Simulation summary

compound & case & functional & remark & result \\
\hline
Ir(CO)⁻ formation by electron attachment to gas-phase IrH(CO) with loss of a neutral hydrogen atom & - & B2GP-PLYP-D3(BJ)//ωB97X-D3(BJ) & not checked against measurements & thermodynamic threshold (T = 0 K) 1.22 eV \\
one Cu atom on free-standing pristine monolayer InSe & - & RPBE on r2SCAN+rVV10 geometries & the same calculation in r2SCAN+rVV10 missed its lab check; may not be converged & transition-state energy for penetration relative to the free atom -0.47 eV \\
the gas-phase dissociation SnH2Br → SnH2 + Br & - & CCSD(T)//ωB97X-D3(BJ) & not checked against measurements & dissociation energy at 0 K 2.24 eV \\
methylated amorphous SiO$_{2}$ with 2.8 × 10¹⁴ Si-CH$_{3}$/cm² and 1.4 × 10¹⁴ OH/cm² (SiOCH model) & reaction [C5H9O2]* + Ru(EtCp)2 → EtCp* + [C5H9O2]Ru(EtCp) (Ru(EtCp)2 = bis(ethylcyclopentadienyl)ruthenium) at a full inhibitor layer of pivalic acid (bound by tBuCOOH + OH* → C5H9O2* + H2O; 0.7 per nm²), at a gas pressure of 10 Pa, in a 1.45 nm² simulation cell & transition-state theory on ωB97M-V//r2SCAN+rVV10 & not checked against measurements; a higher saddle may lie on the way; from a constrained structure, not a true saddle; one patch of a glass that a learned potential made; the slab may have a lower form; with estimated vibrations & log10 of the site-normalized net reaction rate in s⁻¹ at 150 °C, with competing channels neglected -43.8; log10 of the site-normalized net reaction rate in s⁻¹ at 250 °C, with competing channels neglected -35.7; log10 of the site-normalized net reaction rate in s⁻¹ at 350 °C, with competing channels neglected -30.1 \\
SiMe3(NHSiMe3) adsorbed on hydroxylated bixbyite Y2O3(111), with 3.1 bridging OH per nm² & molecular adsorption, coverage 0.52 nm⁻² & RPBE-D3//r2SCAN+rVV10 & not checked against measurements & adsorption energy, defined as E(adsorbate/surface) − E(surface) − E(free adsorbate) -0.92 eV \\
bare Mo(110) as against amorphous SiO$_{2}$ with 4.1 × 10¹⁴ OH/cm² & initial uptake of bis(tert-butylimido)bis(dimethylamido)molybdenum after the inhibitor 3-hexyne (100 Pa; a full layer wherever it stays), under 10 Pa of precursor & transition-state theory on optB88-vdW//r2SCAN+rVV10 (no better than guessing on published processes) & r2SCAN+rVV10 missed its lab check on sticking probabilities; first steps on ideal surfaces, not a film's selectivity; one patch of a glass that a learned potential made; the slab has a lower form; this approach missed its lab check on selectivity; uptake on Mo(110) is rough; uptake on SiO2 may be too high & log10 of the uptake rate ratio of Mo(110) to SiO$_{2}$ at 150 °C -44.8; log10 of the uptake rate ratio of Mo(110) to SiO$_{2}$ at 250 °C -38.4; log10 of the uptake rate ratio of Mo(110) to SiO$_{2}$ at 350 °C -34.0 \\
HF on Al/Ir-terminated IrAl(110) & - & rev-vdW-DF2 & this method missed its lab check & energy of adsorption (negative = exothermic) -0.27 eV \\
gas-phase dissociative electron attachment e⁻ + RuCpCl(CO)2 → RuCl(CO)2 + Cp⁻ & - & ωB97M-V//ωB97X-D3(BJ) & not checked against measurements & thermodynamic threshold (T = 0 K) 1.72 eV \\